Zn3Al5 (space group P2/m), Mg incorporated on the Zn sublattice (Mg_Zn) (next to 8 Al and 4 Zn), 1-in-12 replacement
functional: PET-OMat-S (machine-learned potential)
substitution energy E_sub: -0.07 eV